Simulation summary

r2SCAN+rVV10 gives W3AlMo2N6 in Cm (remark: doubtful: it includes the strain energy of another functional's geometry) an excess enthalpy over a mechanical mixture of Cm WMoN2 and Cm WAlN2 of -10.21 meV per atom.